DFT results

[AM05] BaPt2Al2 [I4/mmm, no. 139]: density of states within about 0.2 eV of the Fermi level = 0.480 states/eV per atom
[GAM] Hf2Zr2CN3 [Cmmm, no. 65]: density of states within about 0.2 eV of the Fermi level = 0.265 states/eV per atom
[GGA-PBEsol] ordered SrNiRuSi1.5Ge0.5 [C2, no. 5], (001) in-plane biaxial strain of -1.5%: density of states within about 0.2 eV of the Fermi level = 0.401 states/eV per atom, energy relative to the unstrained cell = 5.270 meV/atom, mean in-plane stress, positive in tension = -3.384 GPa
[vdW-DF2] CaPt3P [P4mm, no. 99]: density of states within about 0.2 eV of the Fermi level = 0.602 states/eV per atom
[HSE] Ti3C2N [I4/mmm], on the lattice of Zr3C2N: density of states within about 0.2 eV of the Fermi level = 0.258 states/eV per atom
[LDA+SOC] CrSnO2 [P6_3/mmc, no. 194]: density of states within about 0.2 eV of the Fermi level = 0.162 states/eV per atom, largest spin moment on one atom = 2.791 μB, largest orbital moment on one atom, in size = 0.039 μB
[r²SCAN] SrHfP2 [R-3m, no. 166]: density of states within about 0.2 eV of the Fermi level = 0.100 states/eV per atom, Drude plasma energy (mean over directions) = 1.706 eV, Drude plasma energy (in the basal plane) = 1.813 eV, Drude plasma energy (along c) = 1.469 eV, resistivity times mean free path, ρλ (mean over directions) = 90.01 10⁻¹⁶ Ω m², resistivity times mean free path, ρλ (in the basal plane) = 83.01 10⁻¹⁶ Ω m²
[GGA-PBEsol] marcasite-type RuN2, under 6 GPa pressure: density of states within about 0.2 eV of the Fermi level = 0.358 states/eV per atom
[HSE] Nb3Cu2 [I4/mmm, no. 139], lattice parameters set to V3Cu2 values: density of states within about 0.2 eV of the Fermi level = 0.492 states/eV per atom
[HISS] TaAgPtPd [I-4m2, no. 119]: density of states within about 0.2 eV of the Fermi level = 0.731 states/eV per atom, mean Fermi velocity = 2.877 10⁵ m/s
[r2SCAN+SOC] ordered ScNiGe0.5Si0.5 [P-6m2, no. 187] (remark: doubtful): density of states within about 0.2 eV of the Fermi level = 0.434 states/eV per atom
[GGA-PBEsol] HfAl2Mn3 [P4/mmm, no. 123], strained +3.6% in shear between [100] and [001]: density of states within about 0.2 eV of the Fermi level = 0.867 states/eV per atom, spin polarisation near the Fermi level = -71.21 %, largest spin moment on one atom = 2.001 μB, energy relative to the unstrained cell = 4.955 meV/atom, shear stress = 3.206 GPa
[GGA-PBEsol] V8N [Fm-3m]: density of states within about 0.2 eV of the Fermi level = 1.502 states/eV per atom
[DFT-LDA] Cu2Co2PtNi [P4/mmm, no. 123], (001) in-plane biaxial strain of +0.5%: density of states within about 0.2 eV of the Fermi level = 1.220 states/eV per atom, spin polarisation near the Fermi level = -67.65 %, largest spin moment on one atom = 1.665 μB
[r²SCAN] InGaTe [P3m1], -1% uniaxial strain along [0001]: density of states within about 0.2 eV of the Fermi level = 0.299 states/eV per atom, mean Fermi velocity = 7.931 10⁵ m/s, energy relative to the unstrained cell = 0.298 meV/atom, uniaxial stress, positive in tension = -0.297 GPa
[r2SCAN+SOC] L12 PtNi3 [Pm-3m, no. 221]: density of states within about 0.2 eV of the Fermi level = 1.258 states/eV per atom, largest spin moment on one atom = 0.836 μB, largest orbital moment on one atom, in size = 0.101 μB
[HISS] Sr2CuO3 [Immm], -1% uniaxial strain along [001]: density of states within about 0.2 eV of the Fermi level = 0.081 states/eV per atom, energy relative to the unstrained cell = 0.841 meV/atom, uniaxial stress, positive in tension = -1.897 GPa
[r2SCAN+rVV10+SOC] FeGa2Si [P6_3/mmc, no. 194], (0001) in-plane biaxial strain of -1.2%: density of states within about 0.2 eV of the Fermi level = 0.358 states/eV per atom, energy relative to the unstrained cell = 4.848 meV/atom, mean in-plane stress, positive in tension = -5.016 GPa
[optB88-vdW] VRhZn [P4/nmm], -3% biaxial strain in the (001) plane, other dimensions held (remark: doubtful: the average over energy may be far from the value at the Fermi level itself, and can even change the other way): density of states within about 0.2 eV of the Fermi level = 0.615 states/eV per atom
[r2SCAN+SOC] ZrVGa [I4/mmm, no. 139], lattice parameters set to ZrVSn values: density of states within about 0.2 eV of the Fermi level = 1.123 states/eV per atom
[r2SCAN+SOC] BaCu4As2 [Cmmm, no. 65], under 10 GPa pressure: density of states within about 0.2 eV of the Fermi level = 0.354 states/eV per atom
[HSE] GeSi6C [R3m, no. 160], under 10 GPa pressure: density of states within about 0.2 eV of the Fermi level = 0.017 states/eV per atom
[r²SCAN] Pt3Au [P-6m2]: density of states within about 0.2 eV of the Fermi level = 1.224 states/eV per atom, mean Fermi velocity = 3.879 10⁵ m/s, Drude plasma energy (mean over directions) = 6.643 eV, Drude plasma energy (in the basal plane) = 7.450 eV, Drude plasma energy (along c) = 4.626 eV, resistivity times mean free path, ρλ (mean over directions) = 6.205 10⁻¹⁶ Ω m²
[GGA-PBEsol] TiZrGe [P4/nmm, no. 129], lattice parameters set to TiVGe values (remark: doubtful: the average over energy may be far from the value at the Fermi level itself, and can even change the other way): density of states within about 0.2 eV of the Fermi level = 0.542 states/eV per atom